Calculated properties

At the r²SCAN level, AlCuSO (space group #10) shows an average distance between O and its 4 nearest neighbours of 2.046 Å and an average distance between S and its 4 nearest neighbours of 2.345 Å.
According to r²SCAN, Mg$_3$SeO$_2$ (space group #36) has an average distance between O and its 4 nearest neighbours of 1.985 Å.